Q: What does DFT (r2SCAN) give for orthorhombic Sc2SiSe(001) surface (Cmcm, No. 63) (7.4 Å thick film)?
A: The WF is 3.45 eV.

Task: estimate the DFT (r2SCAN) result for a neutral As vacancy in BaCuAsS4 (I-4) (28-atom cell).
Answer: total spin magnetic moment of the cell 1 μB and highest spin magnetic moment among all atomic sites 0.250 μB

Task: estimate the DFT (r2SCAN) result for orthorhombic Li4OBr2 (Fmmm, No. 69).
Answer: average volume per atom 14.9 Å³ per atom

Task: estimate the hybrid DFT (HSE06) result for the (101) surface of Y3Ni2Zn (P4/mmm) (6.5 Å film).
Answer: calculated electronic band gap 0.00 eV